DFT results

TlSe-type In$_{0.5}$Ga$_{0.5}$Te, (100) slab, outermost layer Te, subsurface InGa; r²SCAN+rVV10; surface energy σ: 0.3 J m⁻²
rhombohedral IrMg$_3$O$_6$ in R$\bar{3}$, (11$\bar{2}$0) slab, outermost layer half a layer of Mg, subsurface O; r²SCAN; surface energy σ: 1.2 J m⁻²